DFT results

Within DFT (r2SCAN), Cs2SnCl2At2 (I4/mmm) (at 1 GPa) is found to have a mean atomic volume of 42 A^3/atom.

Within PET-OMAD-S (machine-learned potential), trigonal C1 Ge5 Si10 (P3m1) (+1% biaxial strain in the (0001) plane) is found to have a mean atomic volume of 20 A^3/atom.

Within DFT (r2SCAN), CsRbPdGe2 (P-6m2) is found to have a mean atomic volume of 45 A^3/atom.

orthorhombic Cl4 Li2 Mg1 (Cmmm) was studied in AM05, where its mean atomic volume equals 20 A^3/atom.